Simulation summary

ordered Mo₁.₅W₁.₅Si (#155) by DFT-HSE06 -> formation energy -0.20 eV/atom